Ga₃CaSr (space group Cmcm) by r2SCAN -> single-crystal elastic constant C44 34.0 GPa, single-crystal elastic constant C55 31.4 GPa, single-crystal elastic constant C66 29.3 GPa
Mg5Pt4Sn (space group P4/mmm) by r2SCAN -> single-crystal elastic constant C11 195 GPa, single-crystal elastic constant C12 42.6 GPa, single-crystal elastic constant C13 75.1 GPa, single-crystal elastic constant C33 124 GPa, single-crystal elastic constant C44 14.2 GPa, single-crystal elastic constant C66 53.8 GPa